compound  space group  method  remark  result
MgNi6Ti5  C2/m, monoclinic  LDA  -  mean density of states in a window of roughly ±0.4 eV centred on EF 1.090 states/eV per atom
B4OsPu  Cmmm, orthorhombic  LDA  not the ground state  mean density of states in a window of roughly ±0.4 eV centred on EF 0.899 states/eV per atom; near-EF spin polarization 70.64 %; maximum spin magnetic moment on a single atom 4.181 Bohr magnetons